Computed values

In2GaP2As [No. 164]
functional: DFT-r2SCAN
density of states within about 0.2 eV of the Fermi level: 0.458 states/eV per atom